Computed values

PBEsol ΔSCF on r2SCAN+rVV10 geometries predicts that a C atom (in C8H11O2Si; bonded to 3 H and O; one of 2 alike) of the adsorbed product of the step O-H* + SiPh(OMe)3 → O-SiPh(OMe)2* + MeOH on hydroxylated α-cristobalite SiO2(101) (single silanols, 4.9 OH/nm²) (adsorption density 0.61 nm⁻²) (remark: not checked against measurements; the product may have lower forms) has a shift of the C 1s binding energy relative to C bonded to 3 H and O in gaseous SiPh(OMe)3 of 0.02 eV.
PBEsol ΔSCF on r2SCAN+rVV10 geometries gives a C atom (in C6H18HfN3; bonded to 3 H and N; C-N 1.46 Å; one of 4 alike) of the adsorbed product of the step Hf(NMe2)3* → Hf(NMe2)2* + NMe2* (earlier: Hf(NMe2)4 dissociates at its bond to NMe2) on clean (100) surface of germanium with p(2×2) ordering of buckled dimers (adsorption density 0.78 nm⁻²) (remark: not checked against measurements; the product may have lower forms) a C 1s CLS referenced to C bonded to 3 H and N in free Hf(NMe2)4, average of 8 like atoms of 0.27 eV.
r2SCAN ΔSCF on r2SCAN+rVV10 geometries gives a C atom (in C2H6GaO; bonded to 2 H, C and Ga) of the adsorbed product of the step O-GaEt2* + H2O → O-GaEt(OH)* + C2H6 (earlier: GaEt3 binds at O-H and loses Et as C2H6) on OH-terminated amorphous InGaZnO4 (6.9 OH nm⁻²) (adsorption density 0.86 nm⁻²) (remark: not checked against measurements; one small patch, and a learned potential made the glass; the surface is metastable, as it has a lower form; the product may have lower forms) a C 1s CLS relative to C bonded to 2 H, C and Ga in gas-phase TEGa of -0.68 eV and an initial-state part of the C 1s binding-energy shift relative to C bonded to 2 H, C and Ga in gaseous triethylgallium of 0.15 eV.
r2SCAN ΔSCF on r2SCAN+rVV10 geometries predicts that a C atom (in CH3; bonded to 3 H, and to 3 Cu of the surface) of the adsorbed product of the step Pt(MeCp)Me3 → Pt(MeCp)Me2* + Me* on pristine Cu(111) (adsorption density 1.14 nm⁻²) (remark: not checked against measurements; the product may have lower forms) has a core-level C 1s binding-energy shift (relative to C bonded to 3 H and C in gaseous Pt(MeCp)Me3, after adding the adsorbate-free surface's work function) of -2.18 eV, an initial-state part of the C 1s shift (relative to C bonded to 3 H and C in gaseous Pt(MeCp)Me3, after adding the adsorbate-free surface's work function) of 1.14 eV and a final-state (screening) part of the C 1s shift (relative to C bonded to 3 H and C in gaseous Pt(MeCp)Me3, after adding the adsorbate-free surface's work function) of -3.32 eV.
PBEsol ΔSCF on r2SCAN+rVV10 geometries predicts that a C atom (in a molecule with no bond to the surface; bonded to H, 2 C and Ru; one of 8 alike) of intact adsorbed Ru(EtCp)2 on bare MgO(100) surface (adsorption density 0.71 nm⁻²) (remark: not checked against measurements) has a core-level C 1s binding-energy shift (relative to C bonded to H, 2 C and Ru in gaseous Ru(EtCp)2, a mean over 8 such atoms) of -0.66 eV.
r2SCAN ΔSCF on r2SCAN+rVV10 geometries gives a C atom (in a molecule with no bond to the surface; bonded to H, N and C; one of 2 alike) of intact adsorbed pyrrole on OH-terminated amorphous HfO2 (6.7 OH nm⁻²) (adsorption density 0.84 nm⁻²) (remark: not checked against measurements; one small patch, and a learned potential made the glass) a core-level C 1s binding-energy shift (relative to C bonded to H, N and C in gaseous pyrrole) of -0.87 eV, an initial-state part of the C 1s shift (relative to C bonded to H, N and C in gaseous pyrrole) of 0.43 eV and a final-state (screening) part of the C 1s shift (relative to C bonded to H, N and C in gaseous pyrrole) of -1.30 eV.
r2SCAN ΔSCF on r2SCAN+rVV10 geometries gives a C atom (in C5H14NOSn; bonded to 3 H and N; one of 2 alike) of the adsorbed product of the step O-Sn(iPr)(NMe2)2* + H2O → O-Sn(iPr)(NMe2)(OH)* + HNMe2 (earlier: Sn(iPr)(NMe2)3 binds at O-H and loses NMe2 as HNMe2) on hydroxyl-terminated wurtzite ZnO(0001) with bridging OH at a surface density of 5.6 nm⁻² (adsorption density 0.92 nm⁻²) (remark: not checked against measurements; the slab has an unscreened polarization field; the product may have lower forms) a core-level C 1s binding-energy shift (relative to C bonded to 3 H and N in gaseous Sn(iPr)(NMe2)3) of -2.20 eV, an initial-state part of the C 1s shift (relative to C bonded to 3 H and N in gaseous Sn(iPr)(NMe2)3) of -1.02 eV and a final-state (screening) part of the C 1s shift (relative to C bonded to 3 H and N in gaseous Sn(iPr)(NMe2)3) of -1.18 eV.
r2SCAN ΔSCF on r2SCAN+rVV10 geometries predicts that a C atom (in C4CrO4; bonded to O and Cr) of reacted Cr(CO)6 (split into C4CrO4 (on Rh) and 2 × CO (on Rh)) on pristine Rh(111) (adsorption density 1.01 nm⁻²) (remark: not checked against measurements; other products may be lower) has a C 1s BE shift (adsorbate-free surface WF added, ref. C bound to O and Cr in Cr(CO)6 gas) of -3.12 eV, an initial-state part of the C 1s shift (relative to C bonded to O and Cr in gaseous Cr(CO)6, after adding the adsorbate-free surface's work function) of -0.39 eV and a final-state (screening) part of the C 1s shift (relative to C bonded to O and Cr in gaseous Cr(CO)6, after adding the adsorbate-free surface's work function) of -2.73 eV.